First-principles data

When surface-bound CH₃CH(CH₂)CH₃ on the mixed Al/Co-terminated (110) plane of CoAl (0.91 nm² cell) is calculated with r2SCAN+rVV10//rev-vdW-DF2 (remark: not checked against measurements; the slab's lower magnetic state isn't used), the E_form per adsorbate (mean, 1.1 nm⁻², reference states CH₄(g), H₂(g)) is 2.10 eV, the E_form per adsorbate (mean, 2.2 nm⁻², reference states CH₄(g), H₂(g)) is 2.09 eV, the E_form per adsorbate (mean, 3.3 nm⁻², reference states CH₄(g), H₂(g)) is 2.12 eV, the E_form per adsorbate (mean, 4.4 nm⁻², reference states CH₄(g), H₂(g)) is 2.15 eV and the E_form per adsorbate (mean, 5.5 nm⁻², reference states CH₄(g), H₂(g)) is 2.83 eV.

When atomic carbon adsorbed as a layer on Co/Si-terminated CoSi₂(110) (1.21 nm² cell) is calculated with optB88-vdW//rev-vdW-DF2 (remark: not checked against measurements; the surface itself rearranges; lies above a mixture of thinner and denser layers in rev-vdW-DF2), the E_form per adsorbate (mean, 4.9 nm⁻², reference states CH₄(g), H₂(g)) is 2.46 eV.

We ran RPBE//rev-vdW-DF2 on an adlayer of acac on Al-terminated RuAl(100) (1.07 nm² cell, acac: acetylacetonate) (remark: not checked against measurements; at best metastable in rev-vdW-DF2) and found that its Ē_f per adsorbate (θ = 4.7 nm⁻², zero of energy: CH₄(g), H₂O(g), H₂(g)) is 6.03 eV.

When an adlayer of (CH3)3CN on Si-terminated tetragonal WSi2(112) (1.66 nm² cell) is calculated with optB88-vdW//rev-vdW-DF2 (remark: not checked against measurements; the surface itself rearranges; a forced packing, past saturation), the Ē_f per adsorbate (θ = 4.8 nm⁻², zero of energy: CH₄(g), NH₃(g), H₂(g)) is 2.92 eV.

When a layer of surface-bound methylcyclopentadienyl groups on (0001)-oriented ruthenium (1.02 nm² cell) is calculated with r2SCAN+rVV10//rev-vdW-DF2 (remark: not checked against measurements), the E_form per adsorbate (mean, 1.0 nm⁻², reference states CH₄(g), H₂(g)) is 4.53 eV, the E_form per adsorbate (mean, 2.0 nm⁻², reference states CH₄(g), H₂(g)) is 4.66 eV, the E_form per adsorbate (mean, 2.9 nm⁻², reference states CH₄(g), H₂(g)) is 4.94 eV and the E_form per adsorbate (mean, 3.9 nm⁻², reference states CH₄(g), H₂(g)) is 5.66 eV.

We ran RPBE//rev-vdW-DF2 on a layer of C atoms adsorbed on Sc/Si-terminated ScSi(010) (lattice constants c < a < b) (1.16 nm² cell) (remark: not checked against measurements; the surface itself rearranges; may be far too high, as forms that rebuild the surface were set aside) and found that its E_form per adsorbate (mean, 10.3 nm⁻², reference states CH₄(g), H₂(g)) is 2.44 eV.

We ran RPBE//rev-vdW-DF2 on an adlayer of atomic Pt on Pt(111) (1.29 nm² cell) (remark: not checked against measurements) and found that its integral formation energy per adsorbate at 0.8 nm⁻², Pt(s) reference is 1.03 eV, its integral formation energy per adsorbate at 14.8 nm⁻², Pt(s) reference is 0.03 eV and its integral formation energy per adsorbate at 16.3 nm⁻², Pt(s) reference is 0.03 eV.

We ran optB88-vdW//rev-vdW-DF2 on SiH-covered Si-terminated Mo₅Si₃(110) (1.01 nm² cell) (remark: not checked against measurements; lies above a mixture of thinner and denser layers in rev-vdW-DF2) and found that its E_form per adsorbate (mean, 4.0 nm⁻², reference states SiH₄(g), H₂(g)) is -0.38 eV.

We ran RPBE//rev-vdW-DF2 on an adlayer of atomic Si on Si-terminated IrSi(011) (axes b < a < c) (1.57 nm² cell) (remark: not checked against measurements) and found that its E_form per adsorbate (mean, 0.6 nm⁻², reference states SiH₄(g), H₂(g)) is -0.51 eV, its E_form per adsorbate (mean, 2.5 nm⁻², reference states SiH₄(g), H₂(g)) is -0.46 eV, its E_form per adsorbate (mean, 7.6 nm⁻², reference states SiH₄(g), H₂(g)) is -0.28 eV, its E_form per adsorbate (mean, 10.2 nm⁻², reference states SiH₄(g), H₂(g)) is -0.19 eV, its E_form per adsorbate (mean, 12.7 nm⁻², reference states SiH₄(g), H₂(g)) is -0.13 eV and its E_form per adsorbate (mean, 16.5 nm⁻², reference states SiH₄(g), H₂(g)) is -0.03 eV.

When atomic chlorine adsorbed as a layer on Si-terminated Mo₃Si(110) (1.35 nm² cell) is calculated with rev-vdW-DF2 (remark: not checked against measurements), the E_form per adsorbate (mean, 0.7 nm⁻², Cl₂(g) reference) is -1.93 eV, the E_form per adsorbate (mean, 3.0 nm⁻², Cl₂(g) reference) is -1.95 eV, the E_form per adsorbate (mean, 4.4 nm⁻², Cl₂(g) reference) is -1.94 eV, the E_form per adsorbate (mean, 5.9 nm⁻², Cl₂(g) reference) is -1.95 eV, the E_form per adsorbate (mean, 7.4 nm⁻², Cl₂(g) reference) is -1.92 eV and the E_form per adsorbate (mean, 8.9 nm⁻², Cl₂(g) reference) is -1.83 eV.

We ran r2SCAN+rVV10//rev-vdW-DF2 on an adlayer of TiCp on Si-terminated TiSi(210) (axes b < c < a) (1.95 nm² cell) (remark: not checked against measurements; at best metastable in rev-vdW-DF2) and found that its ΔE_f per adsorbate at 4.6 nm^-2 vs. Ti(s), CH₄(g), H₂(g), mean is 5.15 eV.

We ran optB88-vdW//rev-vdW-DF2 on the OH/ZrSi₂(021) adlayer (Si-terminated substrate, axes c < a < b) (0.92 nm² cell) (remark: not checked against measurements; the surface itself rearranges; at best metastable in rev-vdW-DF2; may be far too high, as forms that rebuild the surface were set aside) and found that its E_form per adsorbate (mean, 17.5 nm⁻², reference states H₂O(g), H₂(g)) is -1.10 eV.